DFT results

Q: What does r²SCAN+rVV10 give for La3IrSe2 in Fddd?
A: The states at the Fermi level is 0.58 per eV per atom.

Q: What does r2SCAN give for VCrAlC in P-6m2?
A: The states at the Fermi level is 0.43 per eV per atom.

Q: What does r2SCAN give for Ir3NiY4 in Pmmm, orthorhombic?
A: The states at the Fermi level is 0.42 per eV per atom.

Task: estimate the r2SCAN result for AuPt2Pd5 in C2/m, monoclinic.
Answer: states at the Fermi level 1.42 per eV per atom

Q: What does r²SCAN+rVV10 give for Y4AsPTe2 in P2/m, monoclinic?
A: The states at the Fermi level is 0.38 per eV per atom.

Q: What does r2SCAN give for Mo2TaTi2 in R-3m, rhombohedral?
A: The states at the Fermi level is 1.10 per eV per atom.

Task: estimate the r²SCAN+rVV10 result for Ta2CSe2 in P-3m1.
Answer: states at the Fermi level 0.16 per eV per atom

Task: estimate the r2SCAN result for Mo3Nb5 in P4/mmm, tetragonal.
Answer: states at the Fermi level 0.70 per eV per atom

Task: estimate the r2SCAN result for SnAl2Sc5 in I4/mcm, tetragonal.
Answer: states at the Fermi level 0.62 per eV per atom

Q: What does r2SCAN give for Zn3Pt2Sr3 in Cmcm, orthorhombic?
A: The states at the Fermi level is 0.51 per eV per atom.

Task: estimate the r2SCAN result for Sn3Au2Pd in R-3c, rhombohedral.
Answer: states at the Fermi level 0.33 per eV per atom

Task: estimate the r2SCAN result for TiV6W5 in Immm.
Answer: states at the Fermi level 0.95 per eV per atom

Q: What does r2SCAN give for GaPt6Fe in P4/mmm, tetragonal?
A: The states at the Fermi level is 0.69 per eV per atom.

Task: estimate the r2SCAN result for La2Cu3Ga5 in P-4m2.
Answer: states at the Fermi level 0.38 per eV per atom

Q: What does r2SCAN give for Al5Ru6As in Immm, orthorhombic?
A: The states at the Fermi level is 0.60 per eV per atom.

Task: estimate the r2SCAN result for Au2Ca in P6/mmm, hexagonal.
Answer: states at the Fermi level 0.31 per eV per atom